formula; space group; case; method; distance from Te to Si (the 4 nearest Si) [Å]; stretching force constant between Te and Si (the 4 nearest Si) [eV/Å²]
3C-carborundum; F-43m, No. 216; tellurium on the carbon site (TeC), q = +2; HSE06; 2.32; 16.0